Calculated properties

hexagonal WSi2 in No. 180 by PET-MAD-S 1.6 (machine-learned potential) → lowest optical phonon at the zone centre (negative if imaginary) 152.6 cm⁻¹
trigonal LiSbTe2 in No. 164, -2% uniaxial strain along [0001] by PBEsol → lowest optical phonon at the zone centre (negative if imaginary) 70.82 cm⁻¹